DD-PBE0 on HSE06 geometries run on monoclinic ZrO2 in P21/c, La on Zr's site next to Y on Zr's site, charge -1, spin 1/2, about C1 symmetry, nucleus: Zr with 7 O at 2.04 to 2.34 Å, 4.02 Å from the atom with the most spin (remark: this charge is never the stable one) finished: C_Q(⁹¹Zr) = 30.1 MHz, spin density integrated over the atom's Voronoi cell = 0.006 electrons